crystal; space group; case; method; cell volume per atom [Å³/atom]
SmSI-type hafnium chloronitride; -; +1% isotropic strain within the (0001) plane; PBE+D3(BJ); 17.1
In₅Ga₃Se₅S₃; Pm, no. 6; +3% isotropic strain within the (001) plane; PBE+D3(BJ); 27.4